DFT results

Compound	Symmetry	Functional	Remark	Formation energy [eV per atom]
WSiC2	R3m	PBE	-	0.28
PtTe<sub>4</sub>Ti	No. 10	r2SCAN+rVV10	doubtful: it includes the strain energy of another functional's geometry	-0.52